DFT results

When Ir2Nd5O12 [No. 12] is calculated with r2SCAN (remark: 4f moments left out), the net magnetic moment is 0.00 μB per atom.
We ran r2SCAN on the InNi6Sc12 (111) surface [No. 204] and found that its surface energy is 1.39 J/m².
We ran r²SCAN's bands fitted to HSE06's (without spin-orbit coupling) on ordered Mg2Ge0.5Si0.5 [No. 166] (temperature: 300, bands: hse06, carriers: holes, doping: 19) and found that its band gap of the bands used, in HSE06 is 0.52 eV.
When Ir2La5O12 [No. 12] is calculated with r2SCAN, the net magnetic moment is 0.00 μB per atom.
We ran r²SCAN, with HSE06's ε∞ on Zr5YO12 [No. 1] and found that its highest vibration at Γ, with the longitudinal shift is 765 cm⁻¹.
We ran r2SCAN on zinc silicate-IV and found that its electronic permittivity is 3.19, its lowest optical vibration is 58 cm⁻¹, its highest vibration at Γ, with the longitudinal shift is 1005 cm⁻¹ and its polar coupling factor 1/ε∞ − 1/ε0 is 0.1893.
We ran r2SCAN on Fe4Mn8Y [No. 8] and found that its bulk modulus is 81 GPa.
We ran r2SCAN on Cu3Li2Si [No. 166] and found that its phonon-limited resistivity at 300 K along the best direction in r2SCAN, with any correction for spin-orbit coupling is 8.47 μΩ cm.
We ran r²SCAN+U with independent particles and r²SCAN+U's gap on Ba2Cu7As6O24 [No. 2] and found that its spread of the onset of absorption between polarisations is 0.22 eV, its electronic permittivity by independent particles is 3.91, its absorption coefficient at 589 nm is 0.00 per μm and its limiting solar efficiency of a film 30 nm thick is 5.37 %.
When Mg2RuGe [P63/mmc] is calculated with r²SCAN+rVV10, the shear modulus is 51 GPa and the Young's modulus is 131 GPa.
We ran DD-r²SCANH with spin-orbit coupling on Ca2Sr2Sb2O [No. 139] and found that its excess of the least direct gap over the band gap by DD-r2SCANH is 0.10 eV.
We ran r2SCAN on orthorhombic ruthenium diboride and found that its spin polarisation of the current, negative for the minority spin is 0.00 %, its lowest plasma frequency of any direction is 3.25 eV, its highest plasma frequency of any direction is 4.31 eV, its resistivity times mean free path is 19.6 10⁻¹⁶ Ω m², its resistivity times mean free path, along the best axis is 13.7 10⁻¹⁶ Ω m² and its resistivity times mean free path, along the worst axis is 26.3 10⁻¹⁶ Ω m².